First-principles data

crystal; case; theory; Q_Bader(F), q = -2 [e]
gallium monophosphide; F_P; r2SCAN meta-GGA; -0.82